{"compound": "Mo₂TiSe₆", "space_group": "C2/m, monoclinic", "method": "HSE06", "remark": "doubtful: it includes the strain energy of another functional's geometry", "ΔHf [eV/atom]": -0.78}
{"compound": "Sc₂InAl₃Sb₆", "space_group": "Pm, monoclinic", "method": "r2SCAN", "ΔHf [eV/atom]": -0.31}